Simulation summary

According to RPBE//rev-vdW-DF2, SiCl2(ads) → SiCl(ads) + Cl(ads) on the Ir(111) surface (remark: not checked against measurements) has a ΔE_rxn (species adsorbed separately) of -0.14 eV.
According to CCSD(T)//ωB97X-D3(BJ), the gas-phase electron-impact dissociative ionization VO(OH) + e⁻ → OH⁺ + VO + 2e⁻ (remark: not checked against measurements; some of this molecule's thresholds have a large triples correction) has a thermochemical threshold E_th(0 K) of 17.48 eV.
At the PBEsol on r²SCAN+rVV10 geometries level, a shorted KNbO3-based FeCAP (P4mm phase, (001) orientation) with Au(001) electrodes (17 cation planes thick, ending in NbO2, fcc Au strained to fit the film, abrupt single-domain model) (remark: the same calculation in r2SCAN+rVV10 missed its lab check; sensitive to the k-mesh; carriers spilled into the film in r2SCAN+rVV10, so barriers and fields reflect a pinned band edge, not the interface; includes any change in the interface's bonding) shows an n-type SBH difference between polarization states (away from minus toward the electrode) of 0.04 eV.
According to r²SCAN+rVV10, a rutile (100) TiO2/HfO2 SL (layer thicknesses of 5 and 1 cation planes, stress-free P2 structure) (remark: not checked against measurements; the rutile cell can't hold a distortion that may lower it) has an O contribution to the valence band maximum of 0.98 and a CBM Ti fraction of 0.94.
At the PBEsol ΔSCF on r²SCAN+rVV10 geometries level, a surface Ru atom (bonded to O, H and 9 Ru; 1.2 Å below the adsorbate-free surface's top heavy atom; one of 3 alike) beside intact adsorbed SiH(NMe2)3 on Ru(0001)-(2×2) with 0.25 ML of O in hcp sites (adsorbed at an areal density of 0.99/nm²) (remark: its lab check passed, but had no case like this; at best metastable, as a reacted form is lower) shows a Ru 3d5/2 binding energy (referenced to the Fermi level, calibrated to one measured line) of 279.95 eV and a Ru 3d5/2 relative binding energy (substrate line set to zero) of -0.04 eV.
At the rev-vdW-DF2 level, NiCl on Ni(111) shows a net adsorbate charge (Bader partitioning of the electron density) of -0.19 e, a work-function difference between the surface with and without the adsorbate, one adsorbate per 0.85 nm² of -0.06 eV and a harmonic ν_max of the adsorbate of 287 cm⁻¹.
At the LAK with a full core hole on r²SCAN geometries level, an O atom (neighbours Zn at 1.87 Å (which has 4 O), Zn at 1.92 Å (4 O), In at 2.12 Å (5 O); 3.22 Å from the defect) at an O vacancy (charge +2; the missing O was bonded to 1 In, 1 Ga and 2 Zn; nearest metals Zn at 2.4 Å, Zn at 2.4 Å, Ga at 2.6 Å, Zn at 3.3 Å and Ga at 3.4 Å) in non-crystalline In–Ga–Zn oxide with [In]:[Ga]:[Zn] = 1:1:2 (broadened by 1 eV, energy scale aligned to the experimental peak of ZnO) (remark: not checked against measurements; a learned potential made the glass; includes a lasting rearrangement of the glass) shows an O K-edge absorption intensity at the top of peak 1 of 2 (as a cross section) of 0.82 Mb and an O K-edge XAS peak cross-section (peak 2 of 2) of 0.64 Mb.
At the r²SCAN+rVV10 level, a free-standing (100) film of 6 cation layers cut from antipolar orthorhombic (Pbca) ZrO2 (indexed on a 10.1 × 5.3 × 5.1 Å cell, with 4 H2O taken up on each face per 27 Å² cell) (remark: not checked against measurements) shows a cation interlayer distance d_1,2, counted from the surface and averaged over the two sides of the slab of 2.318 Å, a cation interlayer distance d_2,3, counted from the surface and averaged over the two sides of the slab of 2.708 Å and a cation interlayer distance d_3,4, counted from the surface and averaged over the two sides of the slab of 2.327 Å.
According to r2SCAN, a N-on-O substitution neighboring a N-on-O substitution in IGZO (No. 10) (Ga and Zn ordered in rows, charge -1, C1 symmetry, atom: the defect's N with the shorter distance to its nearest Ga, with 2 Ga and 2 Zn as neighbours) has an Einstein frequency along the stiffest axis (all other atoms fixed) of 723 cm⁻¹, a single-atom vibrational frequency along the axis of intermediate stiffness with all other atoms frozen of 645 cm⁻¹ and an Einstein-oscillator wavenumber ν̃_E for one atom vibrating along its axis of smallest force constant in an otherwise rigid lattice of 468 cm⁻¹.
At the RPBE at r²SCAN's lattice level, interstitial H neighboring interstitial H in alpha-alumina (No. 167) (defect charge +2, C1 point symmetry) shows a shortest H–O bond length at the defect of 0.997 Å, a H···O separation between the other hydrogen of the defect's pair and the closest acceptor it faces of 1.662 Å, a defect bond length d_H-O (2nd shortest) of 1.000 Å and a H···O separation between one of the defect's two hydrogen atoms and the nearest acceptor it points towards of 1.666 Å.
At the r²SCAN+rVV10 on rev-vdW-DF2 geometries level, an ordered monolayer of the thiol C12H26S (R-SH → RS* + H*, R = dodecyl, H* on a surface anion) on bare wurtzite ZnO(10-10) (4.47 molecules/nm², 3 per cell) (remark: not checked against measurements) shows a reaction energy per molecule relative to the uncoated surface and gas-phase molecules (negative = favorable) of -2.88 eV.
At the LAK level, an oxygen vacancy in a stack of a-Ta2O5 between two TiN(001) electrodes (2.1 angstrom from the electrode's outer atomic plane at interface no. 2, bonding partners 2 Ta and 1 Ti, 8.6×10¹³ per square centimetre) (remark: one site in one model) shows a ΔN_Bader of the electrode due to the defect (positive for electrons gained) of 0.39.
According to HSE06 on r²SCAN+rVV10 geometries, wurtzite AlN containing 33.3 at.% scandium relative to total cations ((0001) epitaxial film, biaxial strain of -1%, alloy modelled by one Al32Sc16N48 SQS, spatially uniform P reversal passing through hexagonal BN-like layers) (remark: not checked against measurements) has a ferroelectric switching barrier of 296.8 meV per formula unit.
According to r²SCAN+rVV10, the etch step HCl(g) → Cl (on 3 Ta) + H (on 3 Ta) (HCl breaking its H-Cl bond) on bare tantalum (110) facet (in-plane supercell area: 1.23 nm2) (remark: not checked against measurements) has a reaction energy with the separated reactants as the zero of energy of -3.92 eV.
According to scalar-relativistic r²SCAN, an isolated pair of neutral Ni and Sb atoms (lowest electronic state found, spin-unrestricted) has a S² expectation value at an internuclear distance of 0.3 Å of 0.75, a S² expectation value at an internuclear distance of 0.35 Å of 0.75, a S² expectation value at an internuclear distance of 0.4 Å of 0.75, a S² expectation value at an internuclear distance of 0.45 Å of 0.76, a S² expectation value at an internuclear distance of 0.5 Å of 0.76 and a S² expectation value at an internuclear distance of 0.6 Å of 0.76.
According to RPBE, Ru on Ni's site in NiAl (Pm-3m) (remark: not checked against measurements) has an E_f − E_f,min for Ru sites, Ni-rich limit bounded by zero native defect formation energy of 0.00 eV, an E_f − E_f,min for Ru sites, Al-rich limit bounded by zero native defect formation energy of 0.00 eV and a formation energy above that of the most favorable Ru site, for chemical potentials at the middle of their allowed range of 0.00 eV.
At the unimolecular rate theory on ωB97M(2)//PBE0-D3(BJ) level, gaseous Ni(tmeda)Cl2 (10 Pa in 100 Pa of N2, tmeda: tetramethylethylenediamine) (remark: the same calculation in ωB97M-V missed its lab check on main-group rates) shows a log₁₀ k_uni,tot (s⁻¹), upper bound for one-step decomposition at T = 100 °C of -14.6, a log₁₀ k_uni,tot (s⁻¹), upper bound for one-step decomposition at T = 200 °C of -7.6, a log₁₀ k_uni,tot (s⁻¹), upper bound for one-step decomposition at T = 300 °C of -3.0, a log₁₀ k_uni,tot (s⁻¹), upper bound for one-step decomposition at T = 400 °C of 0.2 and a lower-limit temperature for total one-step unimolecular decomposition at 0.01 s⁻¹ of 330 °C.
According to B2GP-PLYP-D3(BJ)//ωB97X-D3(BJ), Cl atom loss from gaseous SiHClBr to form SiHBr (remark: not checked against measurements) has a D_0 of 3.35 eV.
According to r²SCAN+rVV10, the reaction SiH2Cl2(g) → SiH2Cl* + Cl* (dissociative adsorption; SiH2Cl goes to the As atom and Cl to the Si atom) at the two atoms of one dimer (bare Si and bare As) on H/Si(001)-(2×1), H-covered everywhere but the reaction site (2.36 nm² simulation cell) has a ZPE correction to the activation barrier, relative to the adsorbed state of -0.01 eV, a zero-point energy correction to the transition-state energy relative to the separated reactants of 0.01 eV, a zero-point vibrational energy (ZPVE) correction to the adsorption energy of the reactant before it reacts of 0.02 eV and a ZPE contribution to the overall reaction energy, from the separated reactants to the product of 0.01 eV.
According to HSE06 (partly with r²SCAN force constants) + T-matrix and Boltzmann transport, P on O's site in bixbyite In2O3 (Ia-3) (charge +5, P relaxed off the site, like an interstitial beside a vacancy, no free-carrier scattering, 1e20 defects/cm³) (remark: the same calculation in r2SCAN missed its lab check on dopants that give free carriers; the defect's scattering is probably a little low; rough, as an atom is too loosely held to be harmonic) has a mean phonon-defect scattering rate at 0.5 THz (force-constant perturbation only) of 2.5 ns⁻¹, a mean phonon-defect scattering rate at 1 THz (force-constant perturbation only) of 190 ns⁻¹, a mean phonon-defect scattering rate at 1.5 THz (force-constant perturbation only) of 250 ns⁻¹, a mean phonon-defect scattering rate at 2 THz (force-constant perturbation only) of 160 ns⁻¹, a mean phonon-defect scattering rate at 3 THz (force-constant perturbation only) of 210 ns⁻¹ and a mean phonon-defect scattering rate at 4 THz (force-constant perturbation only) of 180 ns⁻¹.
According to rev-vdW-DF2, a layer of adsorbed NH3 on aluminum-terminated RuAl (100) (periodic surface cell of 1.07 square nanometres) (remark: not checked against measurements; the program warned about an electronic state) has an average adsorption energy per adsorbate at a coverage of 5.6 nm⁻² (negative if bound) of -0.76 eV and an average adsorption energy per adsorbate at a coverage of 7.4 nm⁻² (negative if bound) of -0.64 eV.
According to transition-state theory on PBEsol with r²SCAN+rVV10's prefactor, an isolated Ru adatom on Mo(110) with 25% In in the top layer (remark: not checked against measurements; the added element's arrangement is assumed; the prefactor is assumed, and may be tenfold off) has an atomic exchange rate per path, adatom with surface atom, at 25 °C of 7.7e-21 s⁻¹, an atomic exchange rate per path, adatom with surface atom, at 100 °C of 2.5e-14 s⁻¹, an atomic exchange rate per path, adatom with surface atom, at 250 °C of 6.3e-07 s⁻¹ and an atomic exchange rate per path, adatom with surface atom, at 400 °C of 0.0081 s⁻¹.
At the r²SCAN ΔSCF level, a Si-on-Ga substitution in β-gallium oxide (charge +1, on the Ga site with 4 O at 1.84 to 1.87 Å, atom: O with 1 Si at 1.65 Å and 2 Ga at 1.89 to 2.07 Å, 1.7 Å from the defect) (remark: such values missed their lab check) shows a ΔE_B(O 1s) relative to the same site in the perfect lattice of 1.15 eV, an O 1s binding energy minus its site-averaged value in the defect-free lattice of 1.27 eV, an initial-state O 1s binding-energy shift with respect to the corresponding site in the pristine crystal of 0.87 eV and a final-state term of the O 1s CLS (referenced to the equivalent site in the defect-free bulk) of 0.28 eV.
At the CCSD(T)//PBE0-D3(BJ) level, the gas-phase reaction InH2(NCO) → InH + HNCO (remark: not checked against measurements) shows a one-step activation enthalpy at 298 K of 197.2 kJ/mol.